Simulation summary

G0W0@r2SCAN (with r2SCAN's spin-orbit coupling added) predicts that Cd3MgSe4 (space group P-43m, no. 215) has a minimum vertical band gap from one-shot GW with spin-orbit coupling of 2.26 eV and a calculated direct QP gap minus fundamental QP gap (G_0W_0, SOC included) of 0.00 eV.

G0W0@r2SCAN (with r2SCAN's spin-orbit coupling added) predicts that S4SeZn5 (space group I-4m2, no. 119) has a minimum vertical band gap from one-shot GW with spin-orbit coupling of 3.36 eV and a calculated direct QP gap minus fundamental QP gap (G_0W_0, SOC included) of 0.00 eV.

G0W0@r2SCAN gives CN4Si2 (space group Aea2, no. 41) a minimum vertical band gap from one-shot GW with spin-orbit coupling of 7.24 eV and a calculated direct QP gap minus fundamental QP gap (G_0W_0, SOC included) of 0.03 eV.

G0W0@r2SCAN (with r2SCAN's spin-orbit coupling added) gives O6SnZr2 (space group P-31m, no. 162) a minimum vertical band gap from one-shot GW with spin-orbit coupling of 4.77 eV and a calculated direct QP gap minus fundamental QP gap (G_0W_0, SOC included) of 0.41 eV.

G0W0@r2SCAN (with r2SCAN's spin-orbit coupling added) gives LiSrAs (space group Pnma) a minimum vertical band gap from one-shot GW with spin-orbit coupling of 2.16 eV and a calculated direct QP gap minus fundamental QP gap (G_0W_0, SOC included) of 0.00 eV.

G0W0@r2SCAN (with r2SCAN's spin-orbit coupling added) predicts that LaLu3S6 (space group P21/m) has a minimum vertical band gap from one-shot GW with spin-orbit coupling of 2.23 eV and a calculated direct QP gap minus fundamental QP gap (G_0W_0, SOC included) of 0.00 eV.

G0W0@r2SCAN (with r2SCAN's spin-orbit coupling added) gives rock-salt lead monotelluride a minimum vertical band gap from one-shot GW with spin-orbit coupling of 0.30 eV and a calculated direct QP gap minus fundamental QP gap (G_0W_0, SOC included) of 0.00 eV.

G0W0@r2SCAN (with r2SCAN's spin-orbit coupling added) predicts that olivine-type Mg2Se4Si has a minimum vertical band gap from one-shot GW with spin-orbit coupling of 3.88 eV and a calculated direct QP gap minus fundamental QP gap (G_0W_0, SOC included) of 0.00 eV.

G0W0@r2SCAN (with r2SCAN's spin-orbit coupling added) gives Ca2CdN2 (space group I4/mmm) a minimum vertical band gap from one-shot GW with spin-orbit coupling of 1.85 eV and a calculated direct QP gap minus fundamental QP gap (G_0W_0, SOC included) of 0.89 eV.

G0W0@r2SCAN (with r2SCAN's spin-orbit coupling added) gives AsBeLi (space group P4/nmm, no. 129) a minimum vertical band gap from one-shot GW with spin-orbit coupling of 2.25 eV and a calculated direct QP gap minus fundamental QP gap (G_0W_0, SOC included) of 0.26 eV.

G0W0@r2SCAN (with r2SCAN's spin-orbit coupling added) gives pyrite-type zinc diselenide a minimum vertical band gap from one-shot GW with spin-orbit coupling of 2.03 eV and a calculated direct QP gap minus fundamental QP gap (G_0W_0, SOC included) of 0.31 eV.

G0W0@r2SCAN (with r2SCAN's spin-orbit coupling added) gives Ba4O10Ti3 (space group I4/mmm, no. 139) a minimum vertical band gap from one-shot GW with spin-orbit coupling of 3.57 eV and a calculated direct QP gap minus fundamental QP gap (G_0W_0, SOC included) of 0.14 eV.

G0W0@r2SCAN (with r2SCAN's spin-orbit coupling added) predicts that CsLaZnTe3 (space group Cmcm) has a minimum vertical band gap from one-shot GW with spin-orbit coupling of 2.51 eV and a calculated direct QP gap minus fundamental QP gap (G_0W_0, SOC included) of 0.00 eV.

G0W0@r2SCAN (with r2SCAN's spin-orbit coupling added) predicts that β-strontium carbodiimide has a minimum vertical band gap from one-shot GW with spin-orbit coupling of 6.48 eV and a calculated direct QP gap minus fundamental QP gap (G_0W_0, SOC included) of 0.98 eV.

G0W0@r2SCAN (with r2SCAN's spin-orbit coupling added) gives O6Rb2TeTi (space group Fm-3m, no. 225) a minimum vertical band gap from one-shot GW with spin-orbit coupling of 3.06 eV and a calculated direct QP gap minus fundamental QP gap (G_0W_0, SOC included) of 0.05 eV.

G0W0@r2SCAN (with r2SCAN's spin-orbit coupling added) predicts that HfO5Y2 (space group Pnma, no. 62) has a minimum vertical band gap from one-shot GW with spin-orbit coupling of 5.27 eV and a calculated direct QP gap minus fundamental QP gap (G_0W_0, SOC included) of 0.00 eV.

G0W0@r2SCAN (with r2SCAN's spin-orbit coupling added) predicts that AlTaO4 (space group Pbcn) has a minimum vertical band gap from one-shot GW with spin-orbit coupling of 5.61 eV and a calculated direct QP gap minus fundamental QP gap (G_0W_0, SOC included) of 0.13 eV.

G0W0@r2SCAN (with r2SCAN's spin-orbit coupling added) predicts that Ge2Te3 (space group C2/m) has a minimum vertical band gap from one-shot GW with spin-orbit coupling of 1.58 eV and a calculated direct QP gap minus fundamental QP gap (G_0W_0, SOC included) of 0.19 eV.

G0W0@r2SCAN (with r2SCAN's spin-orbit coupling added) predicts that AlGa3P4 (space group I-42m, no. 121) has a minimum vertical band gap from one-shot GW with spin-orbit coupling of 2.47 eV and a calculated direct QP gap minus fundamental QP gap (G_0W_0, SOC included) of 0.02 eV.

G0W0@r2SCAN (with r2SCAN's spin-orbit coupling added) gives Se4TeZn5 (space group I-4m2, no. 119) a minimum vertical band gap from one-shot GW with spin-orbit coupling of 2.22 eV and a calculated direct QP gap minus fundamental QP gap (G_0W_0, SOC included) of 0.00 eV.

G0W0@r2SCAN (with r2SCAN's spin-orbit coupling added) predicts that AgGaTe2 (space group I-42d) has a minimum vertical band gap from one-shot GW with spin-orbit coupling of 1.19 eV and a calculated direct QP gap minus fundamental QP gap (G_0W_0, SOC included) of 0.00 eV.

G0W0@r2SCAN (with r2SCAN's spin-orbit coupling added) gives BiGeO6Sb (space group P312, no. 149) a minimum vertical band gap from one-shot GW with spin-orbit coupling of 4.13 eV and a calculated direct QP gap minus fundamental QP gap (G_0W_0, SOC included) of 0.34 eV.

G0W0@r2SCAN (with r2SCAN's spin-orbit coupling added) predicts that O5Si2Sr (space group C2/c, no. 15) has a minimum vertical band gap from one-shot GW with spin-orbit coupling of 7.87 eV and a calculated direct QP gap minus fundamental QP gap (G_0W_0, SOC included) of 0.00 eV.

G0W0@r2SCAN (with r2SCAN's spin-orbit coupling added) gives PbFCl-type barium bromide fluoride a minimum vertical band gap from one-shot GW with spin-orbit coupling of 7.60 eV and a calculated direct QP gap minus fundamental QP gap (G_0W_0, SOC included) of 0.00 eV.